Computed values

| formula | space group | experimental value | functional | result |
|---|---|---|---|---|
| InZnON | Pca2_1 | - | r²SCAN | crystallographic density Dx 6.38 g cm⁻³; decomposition energy ΔEd (compound minus competing phases) 33 meV/atom; atomization energy per atom 3.71 eV per atom |
| tausonite (TiSrO3) | - | density 5.13 g/cm³ (isometric, single crystal) | r²SCAN | crystallographic density Dx 5.11 g cm⁻³; decomposition energy ΔEd (compound minus competing phases) -46 meV/atom; atomization energy per atom 6.44 eV per atom |
| Pt2Se3 | R-3m | - | optB86b-vdW | crystallographic density Dx 10.31 g cm⁻³; decomposition energy ΔEd (compound minus competing phases) 7 meV/atom; N(EF) 0.29 per eV per atom |
| Sn4PbTe5 | I4/mmm | - | r²SCAN+rVV10 | crystallographic density Dx 6.80 g cm⁻³; decomposition energy ΔEd (compound minus competing phases) 4 meV/atom; atomization energy per atom 3.27 eV per atom |
| Zn2Mo3N | P4_132 | - | HSE06 | crystallographic density Dx 9.34 g cm⁻³; decomposition energy ΔEd (compound minus competing phases) 35 meV/atom |
| Ni5SnAs2 | I4/mmm | - | r²SCAN | crystallographic density Dx 7.51 g cm⁻³; decomposition energy ΔEd (compound minus competing phases) 115 meV/atom; atomization energy per atom 4.15 eV per atom; N(EF) 0.32 per eV per atom |
| AlNdCaO4 | I4mm | AlNdCaO4 (K2NiF4 type, I4/mmm): density 5.52 g/cm³ | r²SCAN+U | crystallographic density Dx 5.56 g cm⁻³; decomposition energy ΔEd (compound minus competing phases) 12 meV/atom |
| Mg2B | P-3m1 | - | PBEsol | crystallographic density Dx 2.09 g cm⁻³; decomposition energy ΔEd (compound minus competing phases) 18 meV/atom; N(EF) 0.30 per eV per atom |
| ScNbGe | I4/mmm | - | r²SCAN | crystallographic density Dx 6.18 g cm⁻³; decomposition energy ΔEd (compound minus competing phases) 20 meV/atom; atomization energy per atom 5.48 eV per atom; N(EF) 0.74 per eV per atom |
| Ga3Pd2La | P6/mmm | - | r²SCAN | crystallographic density Dx 8.47 g cm⁻³; decomposition energy ΔEd (compound minus competing phases) 19 meV/atom; atomization energy per atom 4.24 eV per atom; N(EF) 0.38 per eV per atom |
| rock salt LaS | Fm-3m | density 5.75 g/cm³ (293 K), cohesive energy 281 kcal/mol, or 6.093 eV per atom (298 K) | r²SCAN | crystallographic density Dx 5.57 g cm⁻³; atomization energy per atom 5.87 eV per atom; N(EF) 0.586 per eV per atom |
| MnCo2Ga4 | R-3m | - | r²SCAN | crystallographic density Dx 8.05 g cm⁻³; decomposition energy ΔEd (compound minus competing phases) -7 meV/atom; atomization energy per atom 3.66 eV per atom; N(EF) 0.35 per eV per atom |